## hexagonal wurtzite Al<sub>0.75</sub>Sc<sub>0.25</sub>N having Ca on 18.8% of its cation sites and compensating vacancies on 6.25% of its N sites, fully relaxed, single Al<sub>27</sub>Sc<sub>12</sub>Ca<sub>9</sub>N<sub>45</sub> SQS
r2SCAN+rVV10 results
density: 3.243 g/cm³
effective polar phonon frequency (perpendicular to c): 499 cm-1
effective polar phonon frequency (along c): 377 cm-1